With HSE06-D3(BJ)//r2SCAN+rVV10, we obtain for the reaction HfCl4 → HfCl3* + Cl* at a full inhibitor layer of pivalic acid (bound by tBuCOOH + OH* → C5H9O2* + H2O; 3.3 per nm²), less one molecule per cell, on amorphous HfO2 with 6.7 OH per nm² (1.19 nm² cell) (remark: not checked against measurements; in the adsorbed product the ligand only bridges to the surface; one patch of a glass that a learned potential made) a reaction energy with the products still adsorbed, referenced to the separated reactants of -2.26 eV. Calculations on the reaction O-H* + CoCp(CO)2 → O-Co(CO)2* + CpH (CoCp(CO)2 = dicarbonyl(cyclopentadienyl)cobalt) at a full inhibitor layer of acetic acid (bound by AcOH + OH* → C2H3O2* + H2O; 3.4 per nm²) on amorphous SiO2 with 4.1 OH per 100 Å² of surface (1.45 nm² of surface per supercell) with ωB97M-V//r2SCAN+rVV10 (remark: not checked against measurements; one patch of a glass that a learned potential made; the slab has a lower form) yield a reaction energy with the products still adsorbed, referenced to the separated reactants of 1.44 eV and a reaction energy from the separated reactants to the separated products of 1.29 eV. With optB88-vdW//r2SCAN+rVV10, we obtain for the reaction Hf(MeCp)2Me2 → Hf(MeCp)Me2* + MeCp* (Hf(MeCp)2Me2 = dimethylbis(methylcyclopentadienyl)hafnium) at a full inhibitor layer of aniline (bound by aniline → C6H6N* + ½ H2; 1.9 per nm²) on Ru (0001), bare (1.57 nm² of surface per supercell) (remark: not checked against measurements; other bonds change too) a reaction energy with the products still adsorbed, referenced to the separated reactants of 0.31 eV. With r2SCAN+rVV10, we obtain for the reaction MoCl5 → MoCl4* + Cl* at a full inhibitor layer of butanethiol (bound by BuSH → C4H9S* + ½ H2; 5.6 per nm²), less one molecule per cell, on Cu (110), bare (1.08 nm² of surface per supercell) (remark: not checked against measurements; the inhibitors move aside, over an unknown barrier) a reaction energy with the products still adsorbed, referenced to the separated reactants of -3.57 eV.